First-principles data

## Ni(PF3)4 on Si-terminated NiSi2(111)
rev-vdW-DF2 results
d_Ni–P of the adsorbed species: 2.10 Å
d_F–P of the adsorbed species: 1.58 Å